{"formula": "aluminum antimonide", "sg": "#156", "case": "neutral antisite Al on the Sb sublattice (Al_Sb), +0.8% biaxial (0001) strain, 36-atom supercell, Al-rich conditions", "xc": "PET-OMat-S (machine-learned potential)", "defect formation energy [eV]": 1.9}
{"formula": "Hf2GeSi3N8", "sg": "#6", "xc": "PET-OMAD-S (machine-learned potential)", "volume [Å³ per atom]": 13}
{"formula": "HfZr2N3", "sg": "C2/m", "case": "(010) surface, 4.8 Å film", "xc": "optB88-vdW", "density of states within about 0.2 eV of the Fermi level [states/eV per atom]": 0.627}
{"formula": "HfGeZrTiO8", "sg": "#3", "xc": "PBEsol+U", "volume [Å³ per atom]": 13}